Computed values

indium(10-10) [P6_3/mmc, hexagonal], 8.7 Å film
functional: GGA-PBE
remark: doubtful: it includes the strain energy of another functional's geometry
specific surface energy: 0.26 J m-2
expt.: In (I4/mmm): mean surface energy = 0.63 J/m² (generally measured just below the melting point)

BaF4Sr(100) [Pmn2_1, orthorhombic], 8.0 Å film
functional: PET-MAD-S 1.6 (machine-learned potential)
specific surface energy: 0.57 J m-2

magnesium germanium nitride(11-20) [P3m1, trigonal], 9.6 Å film
functional: LDA
remark: doubtful: it includes the strain energy of another functional's geometry
specific surface energy: 1.33 J m-2

rocksalt hafnium carbide(110), 9.7 Å film
functional: LDA (VWN)
remark: doubtful: it includes the strain energy of another functional's geometry
specific surface energy: 4.07 J m-2
expt.: HfC (phase not stated): mean surface energy = 2.13 J/m² (1723 K, multiphase equilibrium)

alpha-germanium telluride(11-20) [R3m, rhombohedral], 10.4 Å film
functional: PW91
specific surface energy: 0.30 J m-2

Ag2CoSn2(11-20) [P-6m2, hexagonal], 8.8 Å film
functional: GGA-PBE
remark: doubtful: it includes the strain energy of another functional's geometry
specific surface energy: 0.76 J m-2

GeSnO4 [P21/c], (001) surface, 7.7 Å film
functional: rigid-ion Morse (force field)
specific surface energy: 1.95 J m-2

Be3MgO4(010) [Cm, monoclinic], 4.3 Å film
functional: PBEsol+D3(BJ)
remark: doubtful: it includes the strain energy of another functional's geometry
specific surface energy: 1.88 J m-2

aluminum arsenide(110), 16.1 Å film
functional: r²SCAN
remark: doubtful: it includes the strain energy of another functional's geometry
specific surface energy: 0.87 J m-2

rutile hafnium oxide(001) [P4_2/mnm, tetragonal], 19.4 Å film
functional: r²SCAN
specific surface energy: 2.06 J m-2

germanium(0001) [P6_3/mmc, hexagonal], 12.4 Å film
functional: LDA (VWN)
remark: doubtful: it includes the strain energy of another functional's geometry
specific surface energy: 0.54 J m-2
expt.: Ge (Fd-3m): surface energy = 1.06 J/m² ({111} implied)

LaAlGe [I41md], (110) surface, 6.0 Å film
functional: LDA
specific surface energy: 1.17 J m-2

NaPF6 [Fm-3m], (001) surface, 3.9 Å film
functional: GGA-PBEsol
specific surface energy: 0.10 J m-2

Cl6CsPtRb(110) [F-43m, cubic], 7.4 Å film
functional: GGA-PBE
specific surface energy: 0.09 J m-2

Ga2NbSb2Sc(010) [Amm2, orthorhombic], 3.9 Å film
functional: GGA-PBE
remark: doubtful: it includes the strain energy of another functional's geometry
specific surface energy: 0.98 J m-2

ClH4Rb5(001) [I4/mmm, tetragonal], 12.4 Å film
functional: PBE+D3(BJ)
remark: doubtful: it includes the strain energy of another functional's geometry
specific surface energy: 0.15 J m-2